First-principles data

Si(100)-(2×1), with one H on each dimer atom versus methylated amorphous SiO2 (a model of SiOCH), with 2.8 Si-CH3 and 1.4 OH per nm², initial uptake of tricarbonyl(2,3-dimethylbutadiene)ruthenium with no inhibitor, p_precursor = 10 Pa; transition-state theory on ωB97M-V//r2SCAN+rVV10 (no better than guessing on published processes) (remark: r2SCAN+rVV10 missed its lab check on sticking probabilities; first steps on ideal surfaces, not a film's selectivity; one patch of a glass that a learned potential made; the slab may have a lower form; this approach missed its lab check on selectivity; uptake on SiOCH may be too low); log10 of the uptake rate on hydrogen-terminated silicon relative to SiOCH at 150 °C -2.4